Computed values

1. interstitial Au in amorphous La$_{2}$O$_{3}$, charge +3 e, most stable site in each amorphous cell, cell-averaged: r2SCAN (remark: this method missed its lab check; a learned potential made the glass) nearest-neighbour distance from Au 1.99 Å